First-principles data

amorphous phase of In-Ga-Zn-O with 2:1:1 cation stoichiometry, nearest metal to an H on metal at an O vacancy holding one H (charge -1; with two electrons trapped on metals) by HSE06 on r2SCAN geometries (remark: such values missed their lab check; a learned potential made the glass; most sites may ionize in a larger cell; some sites include a lasting rearrangement of the glass; most sites are probably less stable than at charge +1) -> ⁶⁷Zn nuclear quadrupole coupling constant C_Q (mean absolute value, 13 sites with Zn in that position) 21.7 MHz, minimum magnitude of the ⁶⁷Zn quadrupolar coupling constant C_Q over 13 sites where that atom is Zn 6.7 MHz, maximum absolute nuclear quadrupole coupling constant C_Q of zinc-67 among 13 sites where that atom is zinc 34.6 MHz, standard deviation (1σ) of the magnitude of the ⁶⁷Zn quadrupolar coupling constant C_Q over 13 Zn sites 8.4 MHz, mean ⁶⁷Zn abs(C_Q), 9 sites bonded to 3 O and 1 H 20.9 MHz, mean ⁶⁷Zn abs(C_Q), 4 sites bonded to 4 O and 1 H 23.6 MHz
alpha-Al2O3 (R-3c), Ga on Al's site next to interstitial H, net spin 0 μB at charge +1 and 1 μB at charge 0, in a metastable form at charge +1 by DFT-HSE06 (remark: one charge is never the lowest (negative U); such energies were too low in their lab check) -> vertical defect-to-conduction-band transition energy, initial charge 0 6.47 eV, vertical emission energy for radiative hole capture at charge state 0 1.64 eV